Computed values

## Sn(NMe2)4 adsorbed on Si0.5Ge0.5(100)-(2×1), with one H on each dimer atom, coverage 0.82 per nm², intact
r²SCAN+rVV10 results
remark: one random arrangement of the alloy; at best metastable, as a reacted form is lower in r2SCAN+rVV10
net atoms-in-molecules (Bader) charge on the adsorbate: 0.00 e
adsorption-induced vacuum level shift: -0.22 eV

## the gas-phase dissociative electron attachment e⁻ + GeMe2Et → GeMe2 + C2H5⁻
B2GP-PLYP-D3(BJ)//ωB97X-D3(BJ) results
remark: not checked against measurements; a structure keeps a stray imaginary mode
Eth (thermochemical, 0 K): 2.24 eV

## wurtzite AlN with In on 33.3% of the cation sites, (0001) film at 0% biaxial strain, one quasi-random Al32In16N48 cell, single domain
DFT (PBEsol) results
remark: not checked against measurements
piezoelectric tensor component e33: 1.30 C/m2
piezoelectric tensor component e31: -0.60 C/m2
piezoelectric tensor component e15: -0.40 C/m2
e31,f: -1.02 C/m2

## orthorhombic Sn1 Sr1 [Cmcm], r2SCAN structure, axes c < a < b
r²SCAN with spin–orbit coupling results
(ρ₀λ)_a, constant mean free path: 40.3 ×10⁻¹⁶ Ω m²
ρ₀λ product along b (constant mean free path approximation): 76.1 ×10⁻¹⁶ Ω m²
resistivity–mean free path product for transport along c, constant-λ approximation: 28.3 ×10⁻¹⁶ Ω m²
resistivity-mean free path product ρλ in the constant-λ approximation (from the orientationally averaged conductivity): 41.0 ×10⁻¹⁶ Ω m²

## wurtzite-structure Al0.75Sc0.25N with 12.5% of its cation sites occupied by Gd, stress-free, one quasi-random Al30Sc12Gd6N48 cell, single domain
DFT-LDA results
remark: not checked against measurements
elastic stiffness constant C11: 269 GPa
elastic stiffness constant C12: 150 GPa
elastic stiffness constant C13: 131 GPa
elastic stiffness constant C33: 196 GPa
elastic stiffness constant C44: 90 GPa

## low-cristobalite SiO2(101) carrying 4.9 single silanol (≡Si–OH) sites per nm², etch step (*O)3Ge(OH) + HF(g) + H2O(g) → (*O)3GeF + H2O(g) + H2O(g) (HF replacing OH, with H2O as the proton's relay; Ge in place of the reacting Si atom), 1.63 nm² cell
HSE06-D3(BJ)//r²SCAN+rVV10 with a CCSD(T) cluster correction results
remark: r2SCAN+rVV10 missed its lab check on barriers; a lower path may exist
activation barrier relative to the adsorbed reactants: 0.95 eV
ΔETS vs. isolated reactants: -0.20 eV
reverse barrier from the adsorbed products: 0.89 eV
overall barrier height (greatest energy of any state above any preceding one, desorption steps included): 1.07 eV

## BC adsorbed on the Si-terminated NbSi2(10-12) surface
rev-vdW-DF2 results
remark: this method missed its lab check
formation energy w.r.t. BH3(g) + CH4(g) + H2(g): 0.18 eV

## the aqueous conversion of [Zr(C3H2O4)(OH)3(H2O)]⁻ (distorted octahedral, singlet, ligand bound by 2 carboxyl O) to [Zr(C3H2O4)(OH)3]⁻ (trigonal bipyramidal, singlet, ligand bound by 2 carboxyl O), balanced by liquid water; ligand, in any protonation state: malonate
ωB97M-V/SMD//B3LYP-D4 with no outer waters results
remark: not checked against measurements
standard-state Gibbs free energy change (25 °C): 16.0 kJ/mol

## single Ru adatom at an A step (with a square microfacet), with Cu in every third site of its edge, of Ru(0001)
transition-state theory on RPBE with PBEsol's prefactor results
remark: the same calculation in r2SCAN+rVV10 missed its lab check on barriers; the added element's arrangement is assumed
periphery-diffusion hopping rate per path along the foot of the step at 25 °C: 2.2e-12 s⁻¹
periphery-diffusion hopping rate per path along the foot of the step at 100 °C: 1.8e-07 s⁻¹
periphery-diffusion hopping rate per path along the foot of the step at 250 °C: 0.073 s⁻¹
periphery-diffusion hopping rate per path along the foot of the step at 400 °C: 93 s⁻¹

## YB6 [Pm-3m], r2SCAN structure
LAK + Boltzmann transport with a constant mean free path results
remark: the same calculation in r2SCAN missed its lab check
normal Hall coefficient at 295 K (low field, negative for n-type conduction): -2.11 ×10⁻¹⁰ m³/C

## O1 Zn1, zinc-vacancy-assisted migration of zinc-site aluminum, path: the lowest for long-range travel within one plane, charge -1
r2SCAN meta-GGA results
remark: not checked against measurements
migration energy: 1.87 eV

## Pt(111) without adsorbates, one impact of a neutral 4 eV Xe atom, incident at 45° from the normal, on a line that passes 1.61 Å from Pt at the top and 1.20 Å from Pt at the top, slab at 0 K, depths below the host's highest atom, negative above it
r²SCAN molecular dynamics results
remark: one trajectory, not a mean
projectile–nearest-atom separation at 136.8 fs: 2.40 Å
projectile–nearest-atom separation at 172.8 fs: 2.70 Å
projectile–nearest-atom separation at 244.8 fs: 3.03 Å
projectile–nearest-atom separation at 316.8 fs: 3.47 Å
projectile–nearest-atom separation at 388.8 fs: 4.17 Å
projectile–nearest-atom separation at 460.8 fs: 4.73 Å

## wurtzite-structure GaN with 33.3% of its cation sites occupied by Gd, (0001) film at +2% biaxial strain, one quasi-random Ga32Gd16N48 cell, single domain
r²SCAN+rVV10 results
remark: not checked against measurements
elastic stiffness constant C11: 213 GPa
elastic stiffness constant C12: 112 GPa
elastic stiffness constant C13: 106 GPa
elastic stiffness constant C33: 211 GPa
elastic stiffness constant C44: 66 GPa

## bare Si(100), with buckled dimers (p(2×2)), surface Si atom (bonded to 3 Si, and to Hf of the adsorbate; 0.3 Å below the adsorbate-free surface's top heavy atom) beside the adsorbed product of the step Hf(NEtMe)4 → Hf(NEtMe)3* + NEtMe*, coverage 0.85 per nm²
r²SCAN on r²SCAN+rVV10 geometries results
remark: the product may have lower forms
Bader charge on Si in the ground state: -0.28 e
q_Bader(Si) with the core hole (hole charge included): -1.40 e

## O substituting for N in a stack of amorphous SiO2 sandwiched between TiN(001) electrodes, with 1.7 nm⁻² of excess O, 4.2 Å inside the electrode from interface 2, at a site bonded to 6 Ti, 8.6×10¹³ per cm²
LAK results
remark: one site in one model; only its sign was checked against measurements
shift in electron barrier height (positive if the EWF increases): -0.02 eV

## reaction 19 Mo(s) + MoH2Cp2(g) → 10 Mo2C(s) + 6 H2(g)
RPBE//rev-vdW-DF2 results
remark: this method missed its lab check, putting depositions too far uphill
electronic energy of reaction: -4.25 eV
Gibbs reaction energy at 200 °C, all gases at 1 bar each: -8.32 eV
Gibbs reaction energy at 300 °C, all gases at 1 bar each: -8.88 eV
Gibbs reaction energy at 400 °C, all gases at 1 bar each: -9.47 eV